When Ga2AlPAs2 (Cm) (under biaxial strain of -2% in the (001) plane) is calculated with DFT-PBE, the calculated band gap is 1.24 eV.

When Pb3Hf3N8 (Imm2) is calculated with PET-OMAD-S (machine-learned potential), the formation energy is -0.36 eV per atom.

When moissanite-6H (SiC) (under biaxial strain of +1% in the (10-10) plane) is calculated with DFT-PBE, the electron effective mass is 0.50 electron masses. In experiments on unstrained SiC (6H, P63mc), the electron mass is 0.69 m_e.

We ran SevenNet-l3i5 (machine-learned potential) on ordered Sn0.375Si0.625 (Pm) and found that its shear modulus (Hill average) is 27.89 GPa, its Young's modulus (Hill average) is 71.55 GPa, its Poisson's ratio (Hill average) is 0.282, its Vickers hardness (empirical estimate) is 4.212 GPa, its longitudinal speed of sound in a polycrystal is 4.805 km/s and its transverse speed of sound in a polycrystal is 2.645 km/s.

When CaCu2P2 (I4/mmm) is calculated with DFT-PBEsol, the lowest optical phonon at the zone centre (negative if imaginary) is -59.43 cm⁻¹.

When beta-In2Se3 (R-3m) is calculated with DFT (LDA), the shear modulus (Hill average) is 22.54 GPa, the Young's modulus (Hill average) is 57.83 GPa, the elastic constant C11 is 108.4 GPa, the elastic constant C12 is 40.17 GPa, the elastic constant C13 is 25.67 GPa and the elastic constant C33 is 44.86 GPa.

When Ba2FeTaO6 (P4/mmm) (+1.5% biaxial strain in the (001) plane) is calculated with DFT-PBE (remark: not the ground state), the lattice constant a is 4.087 Å, the lattice constant c is 8.361 Å, the density is 7.224 g/cm³, the mean distance to the nearest neighbour is 2.170 Å, the shortest distance from Ta to its first shell of neighbours is 1.969 Å and the longest distance from Ta to its first shell of neighbours is 2.043 Å.

When BaHg2CTe (P3m1) is calculated with DFT-PBE, the formation energy is 0.20 eV per atom.